Computed values

compound & system & functional & remark & energy change on desorption of the etch product [eV] \\
\hline
bare alpha-Al2O3(0001) & reaction AlCl3(en)* + 3 H* (on O) → Al vacancy holding 3 H + AlCl3(en)(g) (en = ethylenediamine) at a top Al atom (originally bonded to 3 O), 1.37 nm² cell & rev-vdW-DF2//r2SCAN+rVV10 & not checked against measurements; a state may be metastable & 3.30 \\
(100) HfF4 surface & reaction Hf(NH2)4* → Hf vacancy + Hf(NH2)4(g) at a top Hf atom (originally bonded to 6 F), 1.52 nm² cell & ωB97M-V//r2SCAN+rVV10 & not checked against measurements & 4.93 \\
fluorinated monoclinic ZrO2(-111), with 18.0 F per nm² & reaction Zr(tfac)2* + 2 F* → Zr vacancy + ZrF2(tfac)2(g) (tfac = trifluoroacetylacetonate) at a top Zr atom (originally bonded to 6 F; already out on the surface, 6.4 Å from its lattice site), in a rebuilt form of the surface, 1.33 nm² cell & ωB97M-V//r2SCAN+rVV10 & not checked against measurements; crowded by its periodic images; the surface has many rebuilt forms, and lower ones may exist; the surface is metastable, as it has a lower form & 3.79 \\
six-coordinate site of α-AlF3(01-12) & reaction Al(CH3COO)2* + F* → Al vacancy + AlF(CH3COO)2(g) at a top Al atom (originally bonded to 6 F), 1.92 nm² cell & r2SCAN+rVV10 & not checked against measurements; a state may be metastable & 7.00 \\